DFT results

According to DFT (r2SCAN), a Ga atom (bonded to 4 O; 3.52 Å from the defect) at an O vacancy holding one H (charge +1; as H on metal; the missing O was bonded to 3 Ga; nearest metals Ga at 1.8 Å, Ga at 2.0 Å, Ga at 2.9 Å, Ga at 3.0 Å and Ga at 3.4 Å) in amorphous Ga2O3 (remark: such values missed their lab check; a learned potential made the glass) has a C_Q(⁷¹Ga) of -12.8 MHz and an asymmetry ηQ of the quadrupole coupling tensor of 0.79.